First-principles data

[r²SCAN] tetragonal Zn₂Ir₄TiHf [I-4m2, tetragonal], -0.8% biaxial strain parallel to (001): density of states within about 0.4 eV of the Fermi level = 0.374 states/eV per atom, energy relative to the unstrained cell = 0.154 meV/atom, mean in-plane stress, positive in tension = -0.216 GPa
[PBEsol] cubic ZnAuAs [P-43m, cubic] (remark: doubtful): density of states within about 0.4 eV of the Fermi level = 0.445 states/eV per atom, energy relative to the F-43m order = 43.37 meV/atom